DFT results

TiTe2S (space group P2_1/m) was studied in HSE06+D3(BJ), where its formation energy equals -0.84 eV/atom.
Within SevenNet-l3i5 (machine-learned potential), Ba2Mg3Ag (space group R-3m) is found to have a formation energy of -0.11 eV/atom.
Within MACE-MPA-0 (machine-learned potential), AgTlSTe (space group I212121) is found to have a formation energy of -0.14 eV/atom.
Within vdW-DF-C09, In2Bi2Se5 (space group P-3m1) is found to have a formation energy of -0.45 eV/atom.
V3Mo3Ge2 (space group R32) was studied in AM05, where its formation energy equals -0.38 eV/atom.
Within SCAN+rVV10, Sr2PbS3 (space group P-3m1) is found to have a formation energy of -1.88 eV/atom.
K2AlH5 (space group P4/mmm) was studied in DFT (LDA), where its formation energy equals -0.43 eV/atom.
Within DFT (LDA), ScAgTe2 (space group R3m) (remark: doubtful: it includes the strain energy of another functional's geometry) is found to have a formation energy of -0.73 eV/atom.
Within vdW-DF2, Cu5Si (space group Cmmm) is found to have a formation energy of 0.10 eV/atom.
Within DFT-PBEsol, MgScHf (space group P4/nmm) is found to have a formation energy of -0.03 eV/atom.
L21 Co2FeSn was studied in DFT-PBEsol, where its formation energy equals -0.02 eV/atom.
Within PET-OMAD-S (machine-learned potential), In5AlGa2N8 (space group Cm) is found to have a formation energy of -0.29 eV/atom.
Within DFT-PBEsol, Ba4LiZn3Ge4 (space group I-42m) is found to have a formation energy of -0.52 eV/atom.
Within BEEF-vdW, Ta4CN (space group P-3m1) is found to have a formation energy of -0.70 eV/atom.
YAlV2O8 (space group I-4) was studied in DFT (r2SCAN), where its formation energy equals -2.86 eV/atom.
Within PET-MAD-S 1.6 (machine-learned potential), TiRuRhSn (space group F-43m) is found to have a formation energy of -0.68 eV/atom.